Computed values

crystal & system & functional & remark & segregation energy at the most favorable site relative to the corresponding bulk NiSi site, negative if segregating [eV] \\
\hline
Mn_Ni substitutional defect at the (101) twin boundary of MnP-type NiSi & solute coverage 0.99 atoms/nm² & DFT-PBEsol & not checked against measurements; a lower structure may exist; the solute's site lies off the boundary plane; the functionals disagree on the sign & 0.69 \\